Interstitial carbon in c-Si (charge -1, Cs symmetry, local vibrational mode: the highest of 2) was studied in RPBE at r²SCAN's lattice, where its harmonic vibrational frequency (64-site supercell, single k-point) equals 995 cm-1.
B on Si's site next to Mg on Si's site in alpha-quartz SiO2 (space group P3221) (charge 0, C1 symmetry, local vibrational mode: the 3rd highest of 4, in a phonon gap) was studied in PBEsol at r²SCAN's lattice (remark: its lab check passed, but had no case like this; may lie within the host's longitudinal optical band), where its harmonic wavenumber equals 891 cm-1.
Within r2SCAN, Mg on Si's site next to Si on N's site in β-Si3N4 (space group P63/m) (charge 0, Cs symmetry, local vibrational mode: the only one, mostly of atoms other than the defect's Si, in a phonon gap) (remark: its lab check passed, but had no case like this) is found to have a harmonic wavenumber of 800 cm-1 and a mode wavenumber in the harmonic approximation (one N 1.87 Å from the defect's Si labelled as ¹⁵N rather than ¹⁴N) of 792 cm-1.